Q: What does HSE06 give for a neutral O vacancy (3-fold site) in MnWO4 in Cmcm (36-atom cell) (remark: not the ground state)?
A: The largest shift of a host atom is 0.135 Å.